formula, space group, case, theory, remark, specific surface energy [J m-2]
(100) WGeSi surface, "Cmcm, no. 63", slab thickness = 9.3 Å, PBE, -, 1.87
(110) ordered Ba0.5Ca0.5Si2 surface, "C222_1, no. 20", slab thickness = 19.5 Å, WC, doubtful: it includes the strain energy of another functional's geometry, 0.79